First-principles data

Compound	Symmetry	Functional	Result
FeMoO3	R3c	r2SCAN+U	density 5.96 g/cm^3; decomposition energy (negative if stable) 27 meV atom⁻¹
AuGaZrO$_4$	#2	DFT-r2SCAN	density 7.86 g/cm^3; decomposition energy (negative if stable) 116 meV atom⁻¹; E$_{coh}$ per atom 5.58 eV per atom
ZrMoO$_5$	#14	r2SCAN+rVV10	density 5.25 g/cm^3; decomposition energy (negative if stable) 81 meV atom⁻¹; E$_{coh}$ per atom 6.50 eV per atom
Ni$_3$PtO$_5$	#6	r2SCAN+U	density 8.53 g/cm^3